Calculated properties

- a-SiO2 slab with 4.1 surface OH per nm², reaction O-H* + HfCp(NMe2)3 → O-Hf(C5H5)(NMe2)2* + HNMe2 (HfCp(NMe2)3 = (cyclopentadienyl)tris(dimethylamido)hafnium) at a full inhibitor layer of 2,2,6,6-tetramethyl-3,5-heptanedione (enol) (bound by Hthd + OH* → C11H19O2* + H2O; 1.4 per nm²), surface cell area 1.45 nm², p = 10 Pa: transition-state theory on ωB97M-V//r²SCAN+rVV10 (remark: not checked against measurements; one patch of a glass that a learned potential made; the reference layer relaxed to a lower form; the slab has a lower form; with estimated vibrations) log₁₀ of the net reaction rate per surface site (s⁻¹) at 150 °C, side reactions ignored -8.9, log₁₀ of the net reaction rate per surface site (s⁻¹) at 250 °C, side reactions ignored -8.3, log₁₀ of the net reaction rate per surface site (s⁻¹) at 350 °C, side reactions ignored -7.9
- bare Ru(0001), reaction Ta(NMe2)5 → C10H29N5Ta* + H* (by C-H scission; Ta(NMe2)5 = pentakis(dimethylamido)tantalum) at a full inhibitor layer of aniline (bound by aniline → C6H6N* + ½ H2; 1.9 per nm²), 1.57 nm² cell, gas at 10 Pa: transition-state theory on rev-vdW-DF2//r²SCAN+rVV10 (remark: not checked against measurements; a product has no bond to the surface, and might desorb; assumes that the H is carried off; with estimated vibrations) log₁₀ of the net reaction rate per surface site (s⁻¹) at 150 °C, side reactions ignored -2.8, log₁₀ of the net reaction rate per surface site (s⁻¹) at 250 °C, side reactions ignored -3.5, log₁₀ of the net reaction rate per surface site (s⁻¹) at 350 °C, side reactions ignored -3.9
- a-HfO2 slab with 6.7 surface OH per nm², reaction O-H* + Hf(MeCp)2Me2 → O-Hf(MeCp)Me2* + MeCpH (Hf(MeCp)2Me2 = dimethylbis(methylcyclopentadienyl)hafnium) at a full inhibitor layer of bis(dimethylamino)dimethylsilane (bound by SiMe2(NMe2)2 + H* → SiC4H12N* + C2H7N; 1.7 per nm²), less one molecule per cell,, surface cell area 1.19 nm², p = 10 Pa: transition-state theory on r²SCAN+rVV10 (remark: not checked against measurements; a surface atom is drawn up, over an unknown barrier; an unconfirmed saddle; one patch of a glass that a learned potential made; with estimated vibrations) log₁₀ of the net reaction rate per surface site (s⁻¹) at 150 °C, side reactions ignored -16.8, log₁₀ of the net reaction rate per surface site (s⁻¹) at 250 °C, side reactions ignored -13.8, log₁₀ of the net reaction rate per surface site (s⁻¹) at 350 °C, side reactions ignored -12.0
- clean (100) surface of TiN, reaction Ru(EtCp)2 → C14H17Ru* + H* (by C-H scission, on the surface's metal atoms; Ru(EtCp)2 = bis(ethylcyclopentadienyl)ruthenium) at a full inhibitor layer of aniline (bound by aniline → C6H6N* + ½ H2; 4.5 per nm²), surface cell area 1.78 nm², p = 10 Pa: transition-state theory on optB88-vdW//r²SCAN+rVV10 (remark: not checked against measurements; from a constrained structure, not a true saddle; the final products' energy is unknown; with estimated vibrations) log₁₀ of the net reaction rate per surface site (s⁻¹) at 150 °C, side reactions ignored -26.9, log₁₀ of the net reaction rate per surface site (s⁻¹) at 250 °C, side reactions ignored -21.9, log₁₀ of the net reaction rate per surface site (s⁻¹) at 350 °C, side reactions ignored -18.5
- amorphous Si3N4 with 4.3 NH2 and 4.3 NH per nm², reaction N-H* + Ti(NMe2)4 → N-Ti(NMe2)3* + HNMe2 (Ti(NMe2)4 = tetrakis(dimethylamido)titanium), 1.16 nm² cell, gas at 10 Pa: transition-state theory on HSE06-D3(BJ)//r²SCAN+rVV10 (remark: r2SCAN+rVV10 missed its lab check on sticking probabilities; its edge-sharing tetrahedra may be unusually reactive; one patch of a glass that a learned potential made; the slab has a lower form) log₁₀ of the net reaction rate per surface site (s⁻¹) at 150 °C, side reactions ignored 1.8, log₁₀ of the net reaction rate per surface site (s⁻¹) at 250 °C, side reactions ignored 0.7, log₁₀ of the net reaction rate per surface site (s⁻¹) at 350 °C, side reactions ignored -0.1, log₁₀ of the net reaction rate per surface site (s⁻¹) at 450 °C, side reactions ignored -0.6
- a-Al2O3 slab with 7.2 surface OH per nm², reaction [C6H6N]* + WCl5 → Cl* + [C6H6N]WCl4 at a full inhibitor layer of aniline (bound by aniline + OH* → C6H6N* + H2O; 4.5 per nm²), surface cell area 1.11 nm², p = 10 Pa: transition-state theory on r²SCAN+rVV10 (remark: not checked against measurements; one patch of a glass that a learned potential made; the slab has a lower form; the top may be a constrained point on the way into the layer; with estimated vibrations) log₁₀ of the net reaction rate per surface site (s⁻¹) at 250 °C, side reactions ignored -20.9, log₁₀ of the net reaction rate per surface site (s⁻¹) at 400 °C, side reactions ignored -16.5, log₁₀ of the net reaction rate per surface site (s⁻¹) at 550 °C, side reactions ignored -13.7
- bare W(110), reaction Ru(EtCp)(dmpd) → Ru(dmpd)* + EtCp* (Ru(EtCp)(dmpd) = (2,4-dimethylpentadienyl)(ethylcyclopentadienyl)ruthenium), 1.13 nm² cell, gas at 10 Pa: transition-state theory on optB88-vdW//r²SCAN+rVV10 (remark: r2SCAN+rVV10 missed its lab check on sticking probabilities; a higher saddle may lie on the way; crowded by its periodic images; the adsorbed molecule has a nearly broken bond; the saddle may be that of another motion) log₁₀ of the net reaction rate per surface site (s⁻¹) at 150 °C, side reactions ignored 3.1, log₁₀ of the net reaction rate per surface site (s⁻¹) at 250 °C, side reactions ignored 4.1, log₁₀ of the net reaction rate per surface site (s⁻¹) at 350 °C, side reactions ignored 4.1, log₁₀ of the net reaction rate per surface site (s⁻¹) at 450 °C, side reactions ignored 4.0